Computed values

According to PBE, a free-standing 2D crystal of NbS<sub>2</sub> (remark: doubtful) has a DOS within ~0.4 eV of E<sub>F</sub> of 0.676 states/eV per atom.

At the PBEsol level, orthorhombic ordered PtGe<sub>0.5</sub>Si<sub>0.5</sub> in Pmc2<sub>1</sub> shows a DOS within ~0.4 eV of E<sub>F</sub> of 0.253 states/eV per atom.

According to r2SCAN, TaNbVN3 in R3 has a DOS within ~0.4 eV of E<sub>F</sub> of 0.098 states/eV per atom.

At the rev-vdW-DF2 level, the Te<sub>Se</sub> defect (next to 2 Nb and 1 W) in triclinic WNbS<sub>3</sub>Se in P1 (1-in-4 replacement) shows a DOS within ~0.4 eV of E<sub>F</sub> of 0.447 states/eV per atom.

At the PBE level, the Sb<sub>Ge</sub> defect in monoclinic PdPtGeSi in P2<sub>1</sub>/m (1-in-8 replacement) shows a DOS within ~0.4 eV of E<sub>F</sub> of 0.286 states/eV per atom.

At the rev-vdW-DF2 level, Ir2Pd in I4/mmm (under -0.8% of biaxial strain in the (001) plane) (remark: doubtful: the average over energy may be far from the value at the Fermi level itself, and can even change the other way) shows a DOS within ~0.4 eV of E<sub>F</sub> of 1.159 states/eV per atom.

At the LDA level, Sb substituting for Ge in Si2CGe in P-4m2 (1 in 8) shows a DOS within ~0.4 eV of E<sub>F</sub> of 0.147 states/eV per atom.

At the rSCAN level, a neutral P vacancy in Mg4P2Se in P4/mmm (28-atom cell) shows a DOS within ~0.4 eV of E<sub>F</sub> of 0.203 states/eV per atom.

According to PBEsol, the neutral Vac<sub>Fe</sub> defect (site 2 of 3) in rhombohedral Fe<sub>3</sub>InO<sub>6</sub> in R3 (40-atom host supercell) has a DOS within ~0.4 eV of E<sub>F</sub> of 0.601 states/eV per atom, a spin polarization near the Fermi level of -62.91 %, a total spin moment per cell of 26.05 Bohr magnetons and a maximum local spin moment of 3.492 Bohr magnetons.

According to PBE, AuBe5-type ZrNi5 in F-43m (remark: doubtful) has a DOS within ~0.4 eV of E<sub>F</sub> of 1.154 states/eV per atom and a spin polarization near the Fermi level of -17.78 %.

According to PBE, N substituting for C in Zr2CSn MAX phase in P63/mmc (1 in 8) has a DOS within ~0.4 eV of E<sub>F</sub> of 0.407 states/eV per atom.

At the PBEsol level, C substituting for N in TaNbN2 in P-6 (16.7% C) shows a DOS within ~0.4 eV of E<sub>F</sub> of 0.131 states/eV per atom.